Calculated properties

At the DFT-HSE06 level, a neutral missing Rh atom (V_Rh) (site 1 of 4) in tetragonal Nb2Rh9Zn [P4/mmm, no. 123] (48-atom simulation cell) shows a density of electronic states g(E) within roughly 0.4 eV on either side of the Fermi level of 0.551 states/eV per atom.